am-Al2O3 with a surface OH concentration of 7.2 per nm², C atom (bonded to 3 F and C; one of 2 alike) of intact adsorbed hexafluoroacetylacetone (enol), surface concentration Γ = 0.90 nm⁻² by r²SCAN on r²SCAN+rVV10 geometries (remark: one small patch, and a learned potential made the glass; the surface is metastable, as it has a lower form) => Bader charge of C (ground state) 1.91 e, range of the initial-state C 1s shifts over the like atoms (highest less lowest) 0.09 eV
4H-SiC, N-N pair (N_i–N_i), 4H, q = 0, C site (4 × Si at 1.89 Å) by DFT (r2SCAN) => Bader charge of C (one atom 1.0 Å from the defect's centre) -0.62 e, Bader charge of Si (one atom 1.3 Å from the defect's centre) 2.92 e, Bader charge of Si (one atom 2.3 Å from the defect's centre) 2.74 e, Bader charge of C (one atom 2.5 Å from the defect's centre) -1.63 e, Bader charge of C (one atom 2.6 Å from the defect's centre) -2.79 e, Bader charge of Si (one atom 2.6 Å from the defect's centre) 2.75 e